Compound; Method; Remark; Result
the reaction Mo(CH3C(CH2)(CH3)N)* → Mo* + CH3C(CH2)(CH3)N* on Mo(110); harmonic transition-state theory on optB88-vdW//rev-vdW-DF2; "the same calculation in rev-vdW-DF2 missed its lab check on barriers; an earlier saddle may be higher"; "log₁₀ of the forward rate constant k_f (s⁻¹) at 200 °C 10.0; log₁₀ of the forward rate constant k_f (s⁻¹) at 300 °C 10.4; log₁₀ of the forward rate constant k_f (s⁻¹) at 400 °C 10.8; log10(k_rev/s⁻¹) at 300 °C, per site at unit coverages 8.5"
surface step CH2CHCCH* + O* → CHCHCCH* + OH* on the (10-15) face of ruthenium; harmonic transition-state theory on rev-vdW-DF2; this method missed its lab check on barriers; "base-10 logarithm of the per-site forward rate constant in s⁻¹ at 200 °C and unit coverages -1.4; base-10 logarithm of the per-site forward rate constant in s⁻¹ at 300 °C and unit coverages 1.0; base-10 logarithm of the per-site forward rate constant in s⁻¹ at 400 °C and unit coverages 2.8; log10(k_rev/s⁻¹) at 300 °C, per site at unit coverages 2.3"